{"compound": "(111)-oriented CoSi2 with a bare surface ending in the atomic planes Si, Co, Si", "system": "surface Si atom (bonded to 3 Co and 2 Si, and to O of the adsorbate; level with the adsorbate-free surface's top heavy atom) beside reacted CF3COOH (split into OH (on Co and Si) and C2F3O (on Co and Si)), adsorbed at a surface density of 0.91 × 10¹⁴ per cm²", "method": "r2SCAN+rVV10", "remark": "other products may be lower", "shortest bond length Si-Co [Å]": 2.19, "longest bond length Si-Co [Å]": 2.33, "shortest bond length Si-Si [Å]": 2.58, "longest bond length Si-Si [Å]": 2.59, "bond length Si-O (to the adsorbate) [Å]": 1.71}